First-principles data

We ran WC on a (10-10)-oriented surface of w-BN (6.6 Å slab) and found that its ionization potential is 5.76 eV.
We ran DFT-PBEsol on a (100)-oriented surface of Si2CGe in Pmn21, No. 31 (6.7 Å slab) and found that its ionization potential is 4.89 eV.
When a Ge_As center (next to 4 Ga) in InGaPAs in R3m, No. 160 (site fraction 1/8) is calculated with DFT-r2SCAN, the computed widest gap near the Fermi level is 0.431 eV and the computed gap between filled and empty levels is 0.000 eV.
When a (11-20)-oriented surface of wurtzite BP (4.7 Å slab) is calculated with HSEsol, the ionization potential is 6.20 eV.